Calculated properties

## YAlO3 (yttrium monoaluminate) (R3m)
PBEsol results
remark: doubtful
m_e*: 0.71 m_0

## Si2GeN4 (P21/m), +2.4% shear strain between [100] and [010]
GFN1-xTB (tight binding) results
m_e*: 0.96 m_0

## Cs4CdPb3Br12 (Im-3m)
PBEsol results
m_e*: 0.28 m_0

## YLaCdO4 (I4mm)
revPBE results
m_e*: 0.70 m_0

## ordered Sn0.75Si0.25O2 (Pmm2)
PBEsol results
m_e*: 0.22 m_0

## cubic strontium difluoride, -0.8% equibiaxial strain in (110)
PBE+D3(BJ) results
m_e*: 0.51 m_0

## Li2PTaO6 (R3)
PBE results
m_e*: 1.20 m_0

## InScSi2O7 (C2), +2% equibiaxial strain in (010)
PBEsol results
m_e*: 0.51 m_0

## Al4PAs3 (Cc)
SCAN results
remark: doubtful
m_e*: 0.32 m_0

## ZnCd2F6 (Immm)
rev-vdW-DF2 results
m_e*: 0.37 m_0

## AlInSc2O6 (P-6m2)
PBEsol results
m_e*: 0.55 m_0

## TiO2 (titanium(IV) oxide) (Fm-3m), lattice parameters set to ZrO2 values
LDA results
m_e*: 0.81 m_0
experiment: unstrained TiO2 (anatase, I41/amd): electron mass = 1 m_e (single crystal)

## rocksalt caesium chloride (Fm-3m)
LDA results
m_e*: 0.39 m_0

## PbCaSe2 (R-3m)
PBE results
m_e*: 0.21 m_0

## Ti2N2O (Cmc21), +0.75% equibiaxial strain in (010)
AM05 results
remark: doubtful: the k-points may have missed a band edge, or a crossing of bands
m_e*: 0.95 m_0

## cubic BaTiO3 (Pm-3m), +4.5% uniaxial strain along [001]
PBEsol results
m_e*: 0.58 m_0
experiment: BaTiO3 (P4mm): electron mass = 6.5 m_e (n-type)